Ta5W2 [R-3m, No. 166] by Ziman's formula (on r2SCAN's electron-phonon coupling, with PBEsol's spin-orbit correction) -> relative increase in electron-phonon resistivity with temperature at 300 K in r²SCAN (spin-orbit correction included, if any) 0.356 % per K
KOsSi [P4/nmm], (001) surface by r2SCAN+rVV10 -> surface energy per unit area 0.16 J/m2
Ba2HfSnO6 (1 1 0) [Fm-3m, No. 225] by r2SCAN -> surface energy per unit area 1.46 J/m2
Ni2Zn3Si [Fd-3m] by r2SCAN -> formation energy per atom -0.33 eV per atom
CuSb [P63/mmc], (11-21) surface by r2SCAN+rVV10 -> surface energy per unit area 0.84 J/m2
Li4Co3Ti3Sb2O16 [Cm, No. 8] by r2SCAN+U+rVV10 -> bulk modulus B0 145 GPa
Zn5Te4S (11-21) [P3m1, No. 156] by r2SCAN+rVV10 -> surface energy per unit area 0.41 J/m2
Er2Mo2C3 [C2/m, No. 12] by r2SCAN -> G 112 GPa, Young's modulus of elasticity 275 GPa
BaZnOTe [P6_3mc, No. 186] by a model fitted to full electron-phonon transport (PBEsol, on bands fitted to HSE06's, with spin-orbit coupling) -> peak directionally averaged thermoelectric power factor for holes, predicted by a model fit to full matrix elements 4.0 μW/(cm K²), optimal orientation-averaged n-type S²σ from a model fitted to full e-ph matrix elements 3.2 μW/(cm K²)
defect zinc blende Si3P4 by r2SCAN -> G 62 GPa, Young's modulus of elasticity 146 GPa
BaPd3Sb2 [C2/m, No. 12] by r2SCAN+rVV10 -> formation energy per atom -0.73 eV per atom
Y3Ga3Al2SnO14 [P321] by r2SCAN -> ion-clamped dielectric constant (r²SCAN) 3.58